| crystal | symmetry | case | functional | remark | result |
|---|---|---|---|---|---|
| CaLaCd | I4mm, #107 | - | DFT-HSE06 | doubtful: it includes the strain energy of another functional's geometry | formation energy -0.19 eV/atom |
| Sc$_{8}$AsP$_{5}$Se$_{2}$ | Immm, #71 | - | SevenNet-l3i5 (machine-learned potential) | - | bulk modulus 95 GPa |
| Cs$_{2}$InBiBr$_{6}$ | Fm-3m, #225 | - | DFT-r2SCAN | - | mean electron effective mass 0.16 m_e |
| Sr2ReRhO6 | R-3, rhombohedral | - | DFT-PBEsol | - | density of states within about 0.2 eV of the Fermi level 0.560 states/eV per atom; spin polarisation near the Fermi level 24.10 %; largest spin moment on one atom 0.260 μB |
| WPO$_{4}$F | C2/c, #15 | +2% biaxial strain in the (001) plane | DFT-r2SCAN | doubtful | longest distance from W to its first shell of neighbours 2.002 Å |
| CsICl$_{6}$ | R-3, #148 | - | DFT-HSE06 | - | calculated band gap 3.30 eV |
| Pt2NiAl3 | P-4m2 | at 8 GPa | PET-OMat-S (machine-learned potential) | - | volume 15.9 Å³/atom |
| SrPbMgH$_{6}$ | P3m1, #156 | - | LAK | - | formation energy -0.17 eV/atom |
| V$_{2}$Al$_{5}$Fe | Cmmm, #65 | - | DFT-r2SCAN | doubtful: it includes the strain energy of another functional's geometry | formation energy -0.26 eV/atom |
| In$_{2}$MoO$_{6}$ | I-42m, #121 | - | DFT-r2SCAN | - | shear modulus (Hill average) 49.54 GPa; Young's modulus (Hill average) 134.1 GPa; elastic constant C11 189.9 GPa; elastic constant C12 145.7 GPa; elastic constant C13 113.6 GPa |
| Fe$_{4}$PtPd$_{3}$ | P4/mmm, #123 | - | PET-OMat-S (machine-learned potential) | - | elastic constant C44 100.0 GPa; Poisson's ratio (Hill average) 0.278; longitudinal speed of sound in a polycrystal 4.804 km/s; transverse speed of sound in a polycrystal 2.662 km/s; elastic Debye temperature 367.7 K |
| CaFeOTe | P21/m | +1% biaxial strain in the (001) plane | PET-OMat-S (machine-learned potential) | - | energy relative to the unstrained cell 1.880 meV/atom; mean in-plane stress, positive in tension 1.456 GPa |
| In$_{3}$AlN$_{3}$Sb | Pm, #6 | on the lattice of Ga3AlN3Sb | optPBE-vdW | - | density of states within about 0.2 eV of the Fermi level 0.226 states/eV per atom |
| C$_{2}$H$_{9}$N$_{4}$O$_{4}$As | Cc, #9 | at 0.5 GPa | r²SCAN+D3(BJ) | - | volume 8.8 Å³/atom |
| BaCaCu4O6 | Pmm2 | - | DFT-r2SCAN | - | density 5.351 g/cm³; mean distance to the nearest neighbour 1.979 Å; lattice constant a 4.027 Å; lattice constant b 10.77 Å; lattice constant c 3.775 Å; mean distance from the Ba site to its 8 nearest neighbours 2.766 Å |
| SnSi$_{5}$N$_{8}$ | I-4, #82 | on the lattice of GeSi5N8 | DFT-HSE06 | - | calculated smallest direct gap 5.428 eV |
| ZnSc$_{2}$GeN$_{4}$ | I-42m, #121 | - | DFT-PBEsol | - | mean electron effective mass 0.31 m_e |
| La$_{2}$PdAs$_{2}$ | P6$_{3}$/mmc, #194 | at 0.5 GPa | DFT-r2SCAN | - | change in volume -0.579 % |
| copper(II) aluminate spinel | - | - | HSE12 | - | net magnetic moment 0.14 μB/atom |
| double perovskite calcium magnesium tungstate | - | - | DFT-PBEsol | - | median energy of the optical transitions 7.711 eV |
| Cu$_{3}$Pd$_{3}$In$_{2}$SnSb | Pm, #6 | +0.5% biaxial strain in the (001) plane | DFT-PBEsol | - | calculated band gap 0.00 eV |
| C$_{4}$H$_{4}$N$_{8}$ | P2$_{1}$/c, #14 | at 6 GPa | DFT (LDA) | - | calculated smallest direct gap 1.906 eV |
| NiZr4N5 | I4/m | - | PET-OMat-S (machine-learned potential) | - | elastic constant C44 101.7 GPa; Poisson's ratio (Hill average) 0.314; longitudinal speed of sound in a polycrystal 7.098 km/s; transverse speed of sound in a polycrystal 3.693 km/s; elastic Debye temperature 540.3 K |
| SrCd2Br6 | C2/m | - | DFT-PBEsol | - | calculated smallest direct gap 2.675 eV |